## MgMoO4 (C2/c), F replacing O (F_O) (2-fold site), 1 of 24 replaced
r2SCAN+D3(BJ) results
remark: doubtful: a label or description may not fit the structure that was computed
average nearest-neighbor distance at the doped site: 1.966 Å

## Na3InP2O8 (C2/m), N replacing O (N_O) (site 3 of 3), 1 of 24 replaced
DFT (LDA) results
total magnetic moment per cell: 1 μ_B
maximum local spin moment: 0.812 μ_B

## InGa2N2As (P3m1), (11-20) surface, 3.6 Å film
DFT-r2SCAN results
ionization potential (IP): 5.6 eV

## Ag5Al7 (Pm), neutral Ag vacancy defect (v_Ag) (site 3 of 4), 24-atom cell, Al-rich growth conditions
DFT-HSE06 results
remark: doubtful: it includes the strain energy of another functional's geometry
E_f: 0.5 eV

## Si7C2Ge5 (C2), Ga substituting for Si (site 4 of 4), 1 in 21
DFT-r2SCAN results
substitutional energy: 0.4 eV

## Heusler TiPd2Sn (Fm-3m)
DFT-PBEsol results
average DOS within approximately ±0.4 eV of the Fermi level: 0.682 states/eV per atom

## Ti2AlC MAX phase
PBEsol+DMFT results
largest long-lived d-shell local moment in the paramagnetic state: 0.057 μ_B
maximum equal-time d-shell moment: 1.558 μ_B
mass enhancement m*/m: 1.133

## BaCaAu2As2 (P-3m1), neutral Au vacancy, 24-atom cell, from the pure elements
r2SCAN+SOC results
remark: doubtful
E_f: 0.8 eV

## Bi3SbS2Se4 (Pm)
r2SCAN+D3(BJ) results
computed electronic band gap: 0.5 eV

## Ga8PAs7 (I-42m), In substituting for Ga (next to 3 As and 1 P), 1 in 16
DFT-HSE06 results
substitutional energy: 0.4 eV

## Y5SnSe4 (I4/m), Te replacing Se (Te_Se), 1 of 12 replaced
DFT-r2SCAN results
average DOS within approximately ±0.4 eV of the Fermi level: 0.410 states/eV per atom

## Cd8S7Se (Pmm2), neutral Cd vacancy (site 1 of 6), 32-atom cell, from the pure elements
WC results
remark: doubtful: it includes the strain energy of another functional's geometry
E_f: 3.9 eV